DFT results

Q: What does r²SCAN give for TiCrB4 in P6/mmm?
A: The volume is 8.2 Å³ per atom.

Q: What does r²SCAN give for Ag3NbCl2F6 in C2/m?
A: The volume is 18.3 Å³ per atom.

Q: What does r²SCAN+rVV10 give for LiSn3I8 in R-3m?
A: The volume is 37.7 Å³ per atom.

Q: What does r²SCAN give for Zr2Ni3RhSi4 in P-4m2?
A: The volume is 13.9 Å³ per atom.

Q: What does r²SCAN+rVV10 give for C20H10Br2N2 in C2/c?
A: The volume is 10.8 Å³ per atom.

Q: What does r²SCAN give for RbCdHfF7 in Cmcm?
A: The volume is 16.0 Å³ per atom.

Q: What does r²SCAN give for Zr2VN2 in C2/m?
A: The volume is 12.9 Å³ per atom.

Task: estimate the r²SCAN result for Nb3Rh2Ir3 in Pmmm.
Answer: volume 15.3 Å³ per atom

Task: estimate the r²SCAN+rVV10 result for Ba2In3PaTe6 in C2/m.
Answer: volume 38.1 Å³ per atom

Q: What does r²SCAN+rVV10 give for K2IBr in Pmmn?
A: The volume is 39.0 Å³ per atom.

Q: What does r²SCAN give for Nd3BeCrS7 in P6_3?
A: The volume is 21.4 Å³ per atom.

Task: estimate the r²SCAN result for Ca2LuBiO6 in P21/c.
Answer: volume 13.5 Å³ per atom